First-principles data

When ordered Ga₀.₅Al₀.₅N in No. 156 (-3.6% biaxial strain in the (0001) plane) is calculated with DFT (PBE), the hole effective mass mh* harmonically averaged over directions is 0.691 m₀, the strain energy per atom is 42.17 meV atom⁻¹ and the average in-plane stress (σxx + σyy)/2 (tensile > 0) is -17.60 GPa.
We ran DFT (PBEsol) on HfZr₂SiO₈ in No. 82 and found that its hole effective mass mh* harmonically averaged over directions is 2.041 m₀.
Experimentally, CdSe (P63mc) has a hole mass of 0.6 m_e. We ran DFT (PBEsol) on cadmoselite (CdSe) and found that its hole effective mass mh* harmonically averaged over directions is 0.147 m₀.
We ran PW91 on Pb₄MgSe₃Te₂ in No. 160 and found that its hole effective mass mh* harmonically averaged over directions is 0.171 m₀.
We ran DFT (PBE) on CdZnS2 in P-4m2 (at 1.5 GPa) and found that its hole effective mass mh* harmonically averaged over directions is 0.339 m₀.
When BiFe₂AlO₆ in No. 146 (-4.5% biaxial strain in the (0001) plane, other dimensions held) is calculated with DFT (PBE) (remark: doubtful), the hole effective mass mh* harmonically averaged over directions is 2.265 m₀.
When TaNO in C2/m (-0.8% uniaxial strain along [100]) is calculated with DFT (PBEsol) (remark: doubtful), the hole effective mass mh* harmonically averaged over directions is 1.062 m₀.
When CdZnTiSe₄ in No. 82 (+3% biaxial strain in the (001) plane) is calculated with DFT (PBEsol), the hole effective mass mh* harmonically averaged over directions is 1.200 m₀, the strain energy per atom is 6.564 meV atom⁻¹ and the average in-plane stress (σxx + σyy)/2 (tensile > 0) is 1.440 GPa.
When Sc₂AgCuCl₈ in No. 81 (+3% biaxial strain in the (110) plane) is calculated with DFT (PBEsol) (remark: doubtful), the hole effective mass mh* harmonically averaged over directions is 6.668 m₀.
We ran GLLB-SC on delafossite CuTaN₂ in No. 166 (-0.8% biaxial strain in the (10-10) plane) and found that its hole effective mass mh* harmonically averaged over directions is 0.442 m₀.
We ran DFT (PBEsol) on AlGaHfMoO₈ in No. 8 (+2.4% biaxial strain in the (010) plane) (remark: doubtful) and found that its hole effective mass mh* harmonically averaged over directions is 6.003 m₀.
When Sb2SSeTe in R3m (+1.5% biaxial strain in the (0001) plane, other dimensions held) is calculated with PBE+D3(BJ), the hole effective mass mh* harmonically averaged over directions is 0.227 m₀, the strain energy per atom is 4.219 meV atom⁻¹ and the average in-plane stress (σxx + σyy)/2 (tensile > 0) is 1.661 GPa.
When ordered Mg₀.₅Zn₀.₅Se in No. 160 is calculated with revPBE, the hole effective mass mh* harmonically averaged over directions is 0.382 m₀.
When K₄NaAgCl₆ in No. 65 (+2.25% shear strain between [010] and [001]) is calculated with revPBE+D3(BJ) (remark: doubtful), the hole effective mass mh* harmonically averaged over directions is 1.942 m₀.
We ran revTPSS on Li₂MnV₃O₈ in No. 160 and found that its hole effective mass mh* harmonically averaged over directions is 2.581 m₀ and its largest single-site spin moment (m_max) is 4.212 Bohr magnetons.
When ScBi₂FeO₆ in No. 146 (-2% biaxial strain in the (0001) plane) is calculated with PBE+U, the hole effective mass mh* harmonically averaged over directions is 1.869 m₀ and the largest single-site spin moment (m_max) is 4.244 Bohr magnetons.